Within transition-state theory on ωB97M-V//r²SCAN+rVV10, the reaction HfCl4 → HfCl3* + Cl* at a full inhibitor layer of butyl(dimethylamino)dimethylsilane (bound by SiMe2(nBu)(NMe2) + H* → SiC6H15* + C2H7N; 2.5 per nm²), less one molecule per cell, on amorphous HfO2 with 6.7 OH per nm² (1.19 nm² cell, gas at 10 Pa) (remark: not checked against measurements; an unconfirmed saddle; one patch of a glass that a learned potential made; with estimated vibrations) is found to have a log10 of the surface reaction rate constant relative to the adsorbed state, k in s⁻¹, T = 250 °C of -2.7.